pair of neutral O and Mg atoms in vacuum, lowest unrestricted SCF solution located by scalar-relativistic r2SCAN (remark: spin-contaminated, so the true ground state's may differ) -> number of excess majority-spin electrons at a distance of 1.5 Å 0.00
amorphous 2:2:1 indium-gallium-zinc oxide, Ga atom (bonded to 5 O at 1.87 to 2.12 Å), defect-free, melt-quenched sample 6 by HSE06 on r2SCAN geometries (remark: such values missed their lab check; a learned potential made the glass) -> C_Q (e²qQ/h) of ⁷¹Ga 16.6 MHz
AlCl3 adsorption complex on hydroxylated m-ZrO2(-111) (2.3 terminal OH/nm², 2.3 bridging OH/nm², 2.3 H2O/nm²), molecular adsorption, coverage 0.75 nm⁻² by r2SCAN+rVV10 (remark: distant slab atoms move, so it may depend on the cell's size; a bond of the surface opens) -> surface deformation energy 1.85 eV, E_def(adsorbate) 2.23 eV, adsorbate-slab interaction energy, excluding deformation energies -7.54 eV, change in nonlocal dispersion energy on adsorption -0.45 eV, adsorption ΔZPE 0.04 eV, largest harmonic wavenumber of the adsorbed species 616 cm^-1
a 4-atom Cu cluster on Si0.5Ge0.5(100)-(2×1), with one H on each dimer atom, lowest form found, unreacted with the surface by PBEsol (remark: the same calculation in r2SCAN+rVV10 missed its lab check; rests on an intact structure that is metastable against reacting with the surface; the flat form isn't level) -> formation energy per atom relative to the bulk metal 1.21 eV, average binding energy per atom of the supported cluster, free-atom reference (positive = bound) 2.87 eV, energy cost of dividing into two surface-bound clusters with 2 and 2 atoms 0.76 eV
amorphous InGaZnO4 of low density (4.75 g/cm³), O atom (neighbours Zn at 1.84 Å (which has 3 O), Zn at 1.85 Å (4 O), Zn at 1.96 Å (4 O)), defect-free, quenched sample 6 by r²SCAN (remark: not checked against measurements; a learned potential made the glass) -> initial-state ΔBE(O 1s) vs. the O mean in the defect-free film -0.29 eV
interstitial H in amorphous In-Zn oxide (In:Zn = 1:2), charge +1, as a hydroxyl whose O is bonded to Zn at 2.07 Å, In at 2.16 Å, In at 2.20 Å, with the next O 2.45 Å from H by r²SCAN (remark: a learned potential made the glass; this method's wavenumbers just missed their lab check) -> O-H stretching mode frequency (harmonic) 3724 cm^-1, O-H bond length 0.966 angstrom, net Bader charge of H 0.56 e
pair of neutral Ni and Ga atoms in vacuum, lowest state found, classical two-body scattering using the repulsive portion of V(R), COM collision energy by scalar-relativistic PBE0 (remark: not checked against measurements) -> momentum-transport cross section for collisions at 100 eV 3.54 Å², momentum-transport cross section for collisions at 300 eV 2.23 Å², momentum-transport cross section for collisions at 1000 eV 1.18 Å², momentum-transport cross section for collisions at 3000 eV 0.602 Å²
CH3CH(CH3)OH* → CH3CH(CH3)O* + H* on the Si-terminated C54-TiSi2(111) surface by r2SCAN+rVV10//rev-vdW-DF2 (remark: the same calculation in rev-vdW-DF2 missed its lab check) -> intrinsic activation energy of the surface step, from the adsorbed reactant 0.44 eV, apparent activation barrier, referenced to the gas-phase reactant -0.13 eV
amorphous indium-zinc oxide (1:1 In:Zn), In atom (bonded to 5 O; 3.18 Å from the defect) at an O vacancy holding two H (charge +2; as one H on metal and a hydroxyl; the missing O was bonded to 2 In and 1 Zn; nearest metals Zn at 1.9 Å, In at 2.0 Å, In at 2.3 Å, In at 3.2 Å and In at 3.4 Å) by HSE06 on r2SCAN geometries (remark: such values missed their lab check, which had only other elements; a learned potential made the glass) -> C_Q(¹¹⁵In) 265 MHz
amorphous 1:3:2 indium-gallium-zinc oxide, Ga atom (bonded to 4 O; 3.96 Å from the defect) at interstitial H (charge -1; as a hydroxyl; nearest metals Ga at 2.3 Å, Zn at 2.6 Å, Ga at 2.7 Å, Zn at 2.9 Å and Zn at 3.3 Å) by r²SCAN (remark: not checked against measurements; a learned potential made the glass; metals trap two of the electrons, and in HSE06 such forms are almost never as stable as charge +1; without the cell's charged background, about 0.2 eV higher per unit of positive charge; with the core hole its sign may differ) -> initial-state ΔBE(Ga 1s) vs. the Ga mean in the defect-free film -0.39 eV, ΔEB(Ga 1s, initial state) with respect to the same site in the defect-free cell -0.34 eV
otherwise clean Si(001)-2×1 in which the first atom's dimer partner is one C atom, reaction Cl* + H* → HCl(g) (recombinative desorption) at neighbouring atoms of two dimers in one row (Si-Cl and Si-H), 2.36 nm² simulation cell by RPBE//r2SCAN+rVV10 (remark: r2SCAN+rVV10 missed its lab check on barriers; no saddle was found) -> ΔE‡ (from the start of the path) 1.94 eV, overall energy barrier including desorption (largest rise from any state to a later one) 1.98 eV
Hf0.5Zr0.5O2:Be (9.38 cat%) in the monoclinic P21/c phase with compensating V_O on 4.69% of sites, stress-free, Zr15Hf14Be3O61 SQS supercell, one configuration by r2SCAN+rVV10 (remark: not checked against measurements) -> Hill average of the bulk modulus, KH 178 GPa, shear modulus G (VRH) 85 GPa
surface obtained from bare a-HfO2 by exchanging 5.0 O per nm² for 2 Cl apiece, removal of one surface atom as HfCl4(g), in-plane supercell area: 1.20 nm2 by r2SCAN+rVV10 (remark: not checked against measurements; a rebuilt layer, which a real surface needn't reach; an upper bound; one patch of a glass that a learned potential made) -> energy required for removal at the least strongly held site found, any ligands being taken from the surface 1.90 eV
reaction AlH(acac)* → Al(acac)* + H* on Al/Ni-terminated NiAl(110), acac: acetylacetonate by harmonic transition-state theory on r2SCAN+rVV10//rev-vdW-DF2 (remark: the same calculation in rev-vdW-DF2 missed its lab check on barriers) -> log₁₀ of the forward rate constant kf (s⁻¹) at 200 °C 12.2, log₁₀ of the forward rate constant kf (s⁻¹) at 300 °C 12.4, log₁₀ of the forward rate constant kf (s⁻¹) at 400 °C 12.5, log₁₀(k_−1/s⁻¹), reverse step, per site with θ = 1 for each reacting adsorbate, T = 300 °C 11.1
Ti(0001) with a terrace F density of 3.4 per nm², etch step *TiF3 + *F → TiF4(g) (the Ti is an adatom, and takes F from the terrace), in-plane supercell area: 1.19 nm2 by r2SCAN+rVV10 (remark: r2SCAN+rVV10's magnetism here may be an artefact) -> titanium-fluorine distance in the transition-state geometry, for the bond that forms 2.82 angstrom, length of the shortest of 3 scissile Ti-F bonds in the transition-state geometry 2.08 angstrom, Ti–F separation at the saddle point (longest of 3 bonds broken in the reaction) 4.16 angstrom, minimum possible magnitude of the TS imaginary frequency 141 cm^-1
CaPdCd2 (Pnma), r2SCAN structure, axes c < a < b by HSE06 + Boltzmann transport with a constant mean free path (remark: the same calculation in r2SCAN missed its lab check; the mean Hall coefficient's sign depends on the scattering that is assumed) -> initial slope dρ_H/dB of the ordinary Hall resistivity for B ∥ a at 295 K (negative if electron-like) -0.010 ×10⁻¹⁰ m³/C, normal Hall coefficient at 295 K (low field along b, negative for n-type conduction) -0.195 ×10⁻¹⁰ m³/C, ordinary weak-field Hall coefficient at 295 K with the field along the c axis (negative for electron-like carriers) 3.83 ×10⁻¹⁰ m³/C, ordinary ⟨RH⟩ (295 K, B → 0, orientation average) 1.21 ×10⁻¹⁰ m³/C
freestanding Hf0.5Zr0.5O2 membrane with (111) faces and 5 cation layers, derived from the polar oIII polymorph (Pca2_1), polar axis: c, ordering: alternate Hf and Zr planes, cell area: 45 Å², adsorbed per face: 3 H2O/cell, positive-to-negative face transfer: 1 H⁺/cell by r2SCAN on r2SCAN+rVV10 geometries (remark: not checked against measurements) -> surface formation energy (mean of both faces, relative to the crystal and free H2O at 0 K) 0.00 J/m², formation energy relative to monoclinic P21/c bulk and gas-phase H2O at 0 K 55.9 meV per cation, E_rel of the parent crystal (reference: bulk monoclinic P21/c) 54.6 meV per cation, cumulative H2O adsorption energy per cell on the initially bare film (negative if energetically favoured) -7.984 eV
aqueous-phase HF2⁻ attack cleaving the Zr–N linkage of the Zr(OH)3-NH2 cluster representing an oxidized zirconium nitride surface, explicit solvation by 3 further H2O, 1 mol dm⁻³ etchant, mechanism in which the metal first coordinates the new ligand by LC-ωPBE-D3(BJ)/SMD//B3LYP-D4 (remark: this method missed its lab check; includes the metal's uptake of water; the metal may hold too few waters) -> G_rel of the product complex (25 °C, reference: infinitely separated reactants) -144.6 kJ mol⁻¹
SiBrCl3* → SiBrCl2* + Cl* on Si-terminated TiSi(210) (b < c < a) by optB88-vdW//rev-vdW-DF2 (remark: the same calculation in rev-vdW-DF2 missed its lab check) -> intrinsic activation energy of the surface step, from the adsorbed reactant 0.40 eV, apparent activation barrier, referenced to the gas-phase reactant -0.37 eV
solution reaction HCl + W(O)2(OH)(OW(O)2(OH)) → W(O)2Cl(OH) + W(O)2(OH)2 (solvent: water), 1 M in pure H2O, no dissociation, no explicit solvent waters by r2SCAN-D4/SMD//B3LYP-D4 (remark: checked against only a few measurements) -> G(products) − G(reactants) at 25 °C -5.7 kJ mol⁻¹
clean W(110), ordered monolayer of the thiol C12H10S (R-SH → RS* + ½ H2, R = biphenyl-4-yl), 3.54 molecules/nm², 1 per cell by optB88-vdW on rev-vdW-DF2 geometries (remark: not checked against measurements; noisy by about 0.05 eV) -> work function of the surface without the monolayer 5.05 eV
3C-GaP, V_Ga-V_P, charge -3, spin 1/2, about Cs symmetry, nucleus: P with 4 Ga at 2.35 to 2.39 Å, 2.39 Å from the atom with the most spin, mean of 2 alike by PBEsol on HSE06 geometries -> spin density integrated over the atom's Voronoi cell 0.056 electrons
amorphous Al2O3 with 7.2 OH per nm², reaction O-H* + Mo(PhEt)2 → O-Mo(PhEt)(PhEt·H)* (Mo(PhEt)2 = bis(ethylbenzene)molybdenum) at a full inhibitor layer of acetylacetone (enol) (bound by Hacac + OH* → C5H7O2* + H2O; 3.6 per nm²), 1.11 nm² cell by optB88-vdW//r2SCAN+rVV10 (remark: not checked against measurements; a higher saddle may lie on the way; crowded by its periodic images; one patch of a glass that a learned potential made; the slab has a lower form) -> surface reaction barrier starting from the adsorbed state 4.74 eV
Hf(HBr)(NH2)Br* dissociation into Hf(NH2)Br* and HBr* on the Hf/N-terminated HfN(100) surface by harmonic transition-state theory on rev-vdW-DF2 (remark: this method missed its lab check on barriers; the program warned about an electronic state; freeing the products takes more than this barrier; only an estimate, as no saddle converged; a reactant or product has no intact minimum) -> log₁₀ of the forward rate constant kf (s⁻¹) at 200 °C 11.3, log₁₀ of the forward rate constant kf (s⁻¹) at 300 °C 11.5, log₁₀ of the forward rate constant kf (s⁻¹) at 400 °C 11.7
gas-phase reaction In(Me-amd) + H2O → In(OH) + HMe-amd, Me-amd: N,N'-dimethylacetamidinato by ωB97M(2)//PBE0-D3(BJ) (remark: not checked against measurements) -> enthalpy change of the reaction at 298 K 16.5 kJ mol⁻¹
pair of neutral Mo and I atoms in vacuum, lowest unrestricted SCF solution located by scalar-relativistic r2SCAN -> number of excess majority-spin electrons at a distance of 0.35 Å 1, number of excess majority-spin electrons at a distance of 0.4 Å 1, number of excess majority-spin electrons at a distance of 0.45 Å 3, number of excess majority-spin electrons at a distance of 0.5 Å 5, number of excess majority-spin electrons at a distance of 0.6 Å 3, number of excess majority-spin electrons at a distance of 0.7 Å 1
a Si vacancy near the interface of SiO2 on Si(111), 0.9 Å into the Si from interface 1, at a site bonded to 1 O + 3 Si, Fermi level at the VBM of Si, against Si by HSE06 (remark: one site in one model; includes a wider rearrangement of the stack; the carrier is trapped on other atoms nearby; a lower state of another sort isn't counted; not checked against measurements) -> defect formation energy E_f for q = -2 5.82 eV
amorphous 2:1:1 indium-gallium-zinc oxide, O atom (neighbours Ga at 1.92 Å (which has 4 O), Zn at 2.00 Å (4 O), In at 2.14 Å (4 O), Zn at 2.24 Å (5 O); 2.98 Å from the defect) at an O vacancy (charge +1; the missing O was bonded to 3 In and 1 Zn; nearest metals In at 1.9 Å, Zn at 2.2 Å, In at 2.3 Å, In at 2.4 Å and Ga at 3.3 Å) by r²SCAN (remark: not checked against measurements; a learned potential made the glass; this form is never the stable one in HSE06) -> isotropic component of the ¹⁷O hyperfine tensor -48.4 MHz, ¹⁷O HFC tensor principal value of least magnitude -33.5 MHz, oxygen-17 principal hyperfine parameter A of intermediate magnitude -33.7 MHz, principal ¹⁷O hyperfine coupling constant of largest magnitude -78.0 MHz
CH3NHCHCH2/Co(0001) by rev-vdW-DF2 -> shortest C–Co bond length between adsorbate and surface 1.99 angstrom, shortest N–Co bond length between adsorbate and surface 2.08 angstrom, C–H bond length in the adsorbate 1.14 angstrom, C–C bond length in the adsorbate 1.45 angstrom, longest C–N bond in the adsorbed species 1.48 angstrom
2D SnSe (monolayer, SnS prototype), +4% in-plane biaxial strain, coherent polarization reversal, lattice parameters held fixed by LDA (remark: not checked against measurements) -> polarization switching barrier 5.53 meV per 4-atom cell
gas-phase ion-pair formation e⁻ + MgCl(OiPr) → MgCl⁻ + OiPr⁺ (rearranged) + e⁻ by ωB97M-V//ωB97X-D3(BJ) (remark: not checked against measurements) -> thermodynamic threshold energy at 0 K 8.06 eV
SiCl4 adsorbed on fluorinated MgO(111), with 13.1 bridging F per nm², molecular adsorption, coverage 1.09 nm⁻² by HSE06-D3//r2SCAN+rVV10 (remark: not checked against measurements) -> binding energy to the surface (negative if bound) -0.55 eV